Simulation summary

crystal	space group	method	result
Mn₂Fe₂Co₂GaAl	P4̄m2	DFT (r2SCAN)	Al NQCC (absolute value) 0.259 MHz; maximum aluminum nuclear quadrupole resonance (NQR) frequency 0.078 MHz
V₄NiGa	Cmmm	DFT (r2SCAN)	Ga NQCC (absolute value) 24.6 MHz; maximum gallium nuclear quadrupole resonance (NQR) frequency 13.6 MHz